First-principles data

r2SCAN+rVV10 predicts that Ba2GeTe2S2 (P21/m, No. 11) (T/K = 600) has a lattice contribution to the thermal conductivity along a within one grain of size 100 nm of 0.47 W/m·K, a phonon thermal conductivity in the b direction inside one 100 nm grain of 0.66 W/m·K and a lattice thermal conductivity along the c axis within a single 100 nm grain of 0.51 W/m·K.